Q: What does rev-vdW-DF2 give for the reaction Sc(N(CH3)2)3(g) + SiH4(g) → ScSi(s) + 3 CH3NCH2(g) + 7/2 H2(g) (remark: this method missed its lab check, putting depositions too far uphill)?
A: The electronic reaction energy is 2.61 eV, the reaction free energy with each gas at 1 bar (200 °C) is -0.69 eV, the reaction free energy with each gas at 1 bar (300 °C) is -1.27 eV and the reaction free energy with each gas at 1 bar (400 °C) is -1.86 eV.

Q: What does r²SCAN+rVV10//rev-vdW-DF2 give for the conversion of 2 gaseous Zr(N(CH3)2)4 and 3 gaseous Al(CH3)3 into solid Zr2Al3, 8 gaseous CH3NCH2, 4 gaseous H2 and 9 gaseous CH3 (remark: this method missed its lab check, putting depositions too far uphill)?
A: The electronic reaction energy is 26.07 eV, the reaction free energy with each gas at 1 bar (200 °C) is 13.72 eV, the reaction free energy with each gas at 1 bar (300 °C) is 11.57 eV and the reaction free energy with each gas at 1 bar (400 °C) is 9.43 eV.

Q: What does rev-vdW-DF2 give for the reaction Ti(N(CH3)2)4(g) + 3 AlH3(N(CH3)3)(g) → Al3Ti(s) + 3 N(CH3)3(g) + 4 CH3NCH2(g) + 13/2 H2(g) (remark: this method missed its lab check, putting depositions too far uphill)?
A: The electronic reaction energy is 5.07 eV, the reaction free energy with each gas at 1 bar (200 °C) is -1.62 eV, the reaction free energy with each gas at 1 bar (300 °C) is -2.84 eV and the reaction free energy with each gas at 1 bar (400 °C) is -4.07 eV.

Q: What does optB88-vdW//rev-vdW-DF2 give for the reaction Ru(acac)2(CO)2(g) + 10/3 O3(g) → Ru(s) + 4 CO2(g) + 8 CO(g) + 7 H2(g) (acac: acetylacetonate) (remark: this method missed its lab check, putting depositions too far uphill)?
A: The electronic reaction energy is -13.64 eV, the reaction free energy with each gas at 1 bar (200 °C) is -25.14 eV, the reaction free energy with each gas at 1 bar (300 °C) is -27.17 eV and the reaction free energy with each gas at 1 bar (400 °C) is -29.20 eV.

Q: What does optB88-vdW//rev-vdW-DF2 give for the reaction Mo(N(CH3)2)4(g) + NH3(g) → MoN(s) + 4 CH3NCH2(g) + 7/2 H2(g) (remark: this method missed its lab check, putting depositions too far uphill)?
A: The electronic reaction energy is 2.99 eV, the reaction free energy with each gas at 1 bar (200 °C) is -1.62 eV, the reaction free energy with each gas at 1 bar (300 °C) is -2.37 eV and the reaction free energy with each gas at 1 bar (400 °C) is -3.14 eV.

Task: estimate the optB88-vdW//rev-vdW-DF2 result for the reaction Cu(hfac)2(g) + 4 Al(CH3)2Cl(g) → CuAl(s) + 2 Al(hfac)Cl2(g) + Al(CH3)3(g) + 5 CH3(g) (hfac: hexafluoroacetylacetonate) (remark: this method missed its lab check, putting depositions too far uphill).
Answer: electronic reaction energy 4.26 eV, reaction free energy with each gas at 1 bar (200 °C) 2.23 eV, reaction free energy with each gas at 1 bar (300 °C) 1.89 eV and reaction free energy with each gas at 1 bar (400 °C) 1.55 eV

Q: What does rev-vdW-DF2 give for the reaction MoOCl4(g) + Si3H8(g) → MoSi2(s) + SiCl4(g) + 3 H2(g) + H2O(g) (remark: this method missed its lab check, putting depositions too far uphill)?
A: The electronic reaction energy is -4.33 eV, the reaction free energy with each gas at 1 bar (200 °C) is -5.59 eV, the reaction free energy with each gas at 1 bar (300 °C) is -5.85 eV and the reaction free energy with each gas at 1 bar (400 °C) is -6.12 eV.

Q: What does r²SCAN+rVV10//rev-vdW-DF2 give for the reaction NiCp2(g) + 10 O2(g) → Ni(s) + 10 CO2(g) + 5 H2(g) (remark: this method missed its lab check, putting depositions too far uphill)?
A: The electronic reaction energy is -40.50 eV, the reaction free energy with each gas at 1 bar (200 °C) is -42.93 eV, the reaction free energy with each gas at 1 bar (300 °C) is -43.32 eV and the reaction free energy with each gas at 1 bar (400 °C) is -43.74 eV.

Q: What does RPBE//rev-vdW-DF2 give for the reaction Pt(MeCp)(CH3)3(g) + 26 O3(g) → Pt(s) + 9 CO2(g) + 26 O2(g) + 8 H2O(g) (remark: this method missed its lab check, putting depositions too far uphill)?
A: The electronic reaction energy is -92.43 eV, the reaction free energy with each gas at 1 bar (200 °C) is -102.75 eV, the reaction free energy with each gas at 1 bar (300 °C) is -105.00 eV and the reaction free energy with each gas at 1 bar (400 °C) is -107.20 eV.

Task: estimate the rev-vdW-DF2 result for the conversion of 5 gaseous Mo(N(CH3)2)4 and 3 gaseous SiH3CH3 into solid Mo5Si3, 20 gaseous CH3NCH2, 13 gaseous H2 and 3 gaseous CH4 (remark: this method missed its lab check, putting depositions too far uphill).
Answer: electronic reaction energy 11.74 eV, reaction free energy with each gas at 1 bar (200 °C) -10.42 eV, reaction free energy with each gas at 1 bar (300 °C) -14.34 eV and reaction free energy with each gas at 1 bar (400 °C) -18.29 eV

Task: estimate the r²SCAN+rVV10//rev-vdW-DF2 result for the overall reaction 5 TiCl4(g) + 13 SiH3N(CH3)2(g) → Ti5Si3(s) + 13 CH3NCH2(g) + 10 SiCl2(g) + 26 H2(g) (remark: this method missed its lab check, putting depositions too far uphill).
Answer: electronic reaction energy 40.16 eV, reaction free energy with each gas at 1 bar (200 °C) 17.35 eV, reaction free energy with each gas at 1 bar (300 °C) 13.33 eV and reaction free energy with each gas at 1 bar (400 °C) 9.27 eV

Task: estimate the RPBE//rev-vdW-DF2 result for the conversion of 5 gaseous Ti(N(CH3)2)4 and 4 gaseous SiHCl3 into solid Ti5Si4, 20 gaseous CH3NCH2, 6 gaseous H2 and 12 gaseous HCl (remark: this method missed its lab check, putting depositions too far uphill).
Answer: electronic reaction energy 29.37 eV, reaction free energy with each gas at 1 bar (200 °C) 6.47 eV, reaction free energy with each gas at 1 bar (300 °C) 2.41 eV and reaction free energy with each gas at 1 bar (400 °C) -1.67 eV